Simulation summary

Crystal & Case & Functional & Remark & Result \\
\hline
two-atom system of uncharged Si and Se in free space & lowest unrestricted SCF solution located & scalar-relativistic r²SCAN & - & net number of unpaired spins (1.1 Å apart) 0.00; net number of unpaired spins (1.2 Å apart) 0.00; net number of unpaired spins (1.3 Å apart) 0.00; net number of unpaired spins (1.4 Å apart) 0.00; net number of unpaired spins (1.5 Å apart) 0.00; net number of unpaired spins (1.6 Å apart) 0.00 \\
an isolated pair of neutral Al and Pt atoms & lowest electronic state found, spin-unrestricted & scalar-relativistic LDA & unlike r2SCAN's & net number of unpaired spins (0.5 Å apart) 1; net number of unpaired spins (1 Å apart) 1 \\
an isolated pair of neutral Al and S atoms & lowest electronic state found, spin-unrestricted & scalar-relativistic ωB97M-V & unlike r2SCAN's & net number of unpaired spins (0.3 Å apart) 3 \\
two-atom system of uncharged Co and As in free space & lowest unrestricted SCF solution located & scalar-relativistic r²SCAN & - & net number of unpaired spins (0.6 Å apart) 2; net number of unpaired spins (0.7 Å apart) 2; net number of unpaired spins (0.8 Å apart) 0.00; net number of unpaired spins (0.9 Å apart) 2; net number of unpaired spins (1.1 Å apart) 2; net number of unpaired spins (1.2 Å apart) 2 \\
two-atom system of uncharged Zn and Ba in free space & lowest unrestricted SCF solution located & scalar-relativistic CCSD(T) & unlike r2SCAN's & net number of unpaired spins (2.8 Å apart) 0.00; net number of unpaired spins (3 Å apart) 0.00; net number of unpaired spins (3.25 Å apart) 0.00 \\
an isolated pair of neutral Ti and Sr atoms & lowest electronic state found, spin-unrestricted & scalar-relativistic LDA & unlike r2SCAN's & net number of unpaired spins (0.3 Å apart) 2 \\
two-atom system of uncharged Cu and Hg in free space & lowest unrestricted SCF solution located & scalar-relativistic ωB97M-V & unlike r2SCAN's & net number of unpaired spins (1 Å apart) 1 \\
two-atom system of uncharged Lu and Pt in free space & lowest unrestricted SCF solution located & scalar-relativistic PBE0 & unlike r2SCAN's & net number of unpaired spins (0.6 Å apart) 3 \\
an isolated pair of neutral H and Ti atoms & lowest electronic state found, spin-unrestricted & scalar-relativistic r²SCAN & - & net number of unpaired spins (0.25 Å apart) 3; net number of unpaired spins (0.3 Å apart) 3; net number of unpaired spins (0.35 Å apart) 3; net number of unpaired spins (0.4 Å apart) 3; net number of unpaired spins (0.45 Å apart) 3; net number of unpaired spins (0.5 Å apart) 3 \\
two-atom system of uncharged Ru and Pb in free space & lowest unrestricted SCF solution located & scalar-relativistic Hartree-Fock & unlike r2SCAN's & net number of unpaired spins (1.8 Å apart) 0.00; net number of unpaired spins (2 Å apart) 0.00; net number of unpaired spins (2.2 Å apart) 0.00 \\
two-atom system of uncharged Sc and Ga in free space & lowest unrestricted SCF solution located & scalar-relativistic r²SCAN & spin-contaminated, so the true ground state's may differ & net number of unpaired spins (0.3 Å apart) 2; net number of unpaired spins (2.4 Å apart) 2 \\
an isolated pair of neutral Y and Ru atoms & lowest electronic state found, spin-unrestricted & scalar-relativistic Hartree-Fock & unlike r2SCAN's & net number of unpaired spins (0.4 Å apart) 3; net number of unpaired spins (0.45 Å apart) 1; net number of unpaired spins (0.5 Å apart) 3 \\